When MoF6 adsorbed on fluorinated rutile TiO2(110) with 5.2 terminal and 5.2 bridging F per nm² (molecular adsorbate, areal density 0.87 nm⁻²) is calculated with r²SCAN+rVV10 (remark: the surface is metastable, as it has a lower form), the nearest nonbonded approach of adsorbate Mo to surface F is 3.48 Å and the largest Δr(Mo–F) upon adsorption is 0.005 Å.